1. AlAu2 (P63/mmc): WC (remark: doubtful: it includes the strain energy of another functional's geometry) formation energy per atom -0.31 eV per atom [measured: AlAu2 (γ): formation enthalpy -104.7 kJ/mol]
2. Al5P4Sb (R3m): rMS-RPBEl (remark: doubtful: it includes the strain energy of another functional's geometry) formation energy per atom -0.51 eV per atom
3. Co6VGe6 (P6/mmm): r2SCAN+rVV10 (remark: doubtful: it includes the strain energy of another functional's geometry) formation energy per atom -0.09 eV per atom
4. NbTaZnSr3O9 (P3m1): HSE formation energy per atom -2.91 eV per atom
5. Zr2TiSe3Te3 (P3m1): HSE (remark: doubtful: it includes the strain energy of another functional's geometry) formation energy per atom -1.17 eV per atom
6. MgNa2SnSe4 (I-4): HSE formation energy per atom -1.02 eV per atom
7. CGeSi3 (Imm2): GGA-PBEsol formation energy per atom 0.16 eV per atom
8. VTaO4 (Pmc21): HSE formation energy per atom -2.82 eV per atom
9. MoPbO4 (I41/amd): LDA (remark: doubtful: it includes the strain energy of another functional's geometry) formation energy per atom -2.02 eV per atom [measured: MoPbO4 (wulfenite, I41/a): formation enthalpy -1051.9 kJ/mol (298.15 K)]
10. In5P2Sb3 (Imm2): GGA-PBEsol formation energy per atom -0.11 eV per atom
11. LiPd2Mn (Fm-3m): r²SCAN formation energy per atom -0.47 eV per atom
12. Zn3MgSr4 (I4/mmm): HSE (remark: doubtful: it includes the strain energy of another functional's geometry) formation energy per atom -0.10 eV per atom
13. Hg2GeSiAs4 (P1): PET-OMat-S (machine-learned potential) formation energy per atom 0.09 eV per atom
14. AuCu4Ni2 (P-1): r²SCAN formation energy per atom 0.04 eV per atom
15. Hg6La2SiGe (Amm2): PET-OMat-S (machine-learned potential) formation energy per atom -0.26 eV per atom
16. VSn2 (I4/mcm): GGA-PBEsol formation energy per atom -0.12 eV per atom
17. Ag6La2Ca (P6/mmm): r2SCAN+SOC (remark: doubtful: it includes the strain energy of another functional's geometry) formation energy per atom -0.27 eV per atom
18. C4H12Br4FeP (F-43m): rVV10 formation energy per atom -0.43 eV per atom
19. Sr2ZrTaO6 (I4/m): SevenNet-0 (machine-learned potential) formation energy per atom -3.07 eV per atom
20. AlCr4 (I4/m): GGA-PBEsol formation energy per atom -0.06 eV per atom
21. Cu7Mn (I4/mmm): MACE-MPA-0 (machine-learned potential) formation energy per atom 0.05 eV per atom
22. NbPdSe (P213): rSCAN (remark: doubtful: it includes the strain energy of another functional's geometry) formation energy per atom -0.19 eV per atom
23. TiBi2CaO6 (R3): SevenNet-l3i5 (machine-learned potential) formation energy per atom -2.14 eV per atom
24. SnAl2ZnN4 (Pm): HSE formation energy per atom -0.66 eV per atom
25. hexagonal InN: r²SCAN formation energy per atom -0.10 eV per atom [measured: formation enthalpy -4.6 kcal/mol (wurtzite, 298 K)]
26. Ag2MgI4 (Cmmm): r²SCAN formation energy per atom -0.81 eV per atom
27. HgVS2 (Pmc21), spins ferromagnetic: r2SCAN+D3(BJ) (remark: doubtful: it includes the strain energy of another functional's geometry) formation energy per atom -0.84 eV per atom
28. Zn2MgBa (R3m): RPA@r2SCAN formation energy per atom -0.13 eV per atom
29. FeBa2F6 (I4/mmm): HSE (remark: doubtful: it includes the strain energy of another functional's geometry) formation energy per atom -3.55 eV per atom
30. Ga3NP2 (P3m1): OFR2 formation energy per atom -0.31 eV per atom
31. V7Ir (Im-3m): BEEF-vdW formation energy per atom -0.26 eV per atom
32. Rb2SCl4 (I4/mmm): HSE formation energy per atom -1.19 eV per atom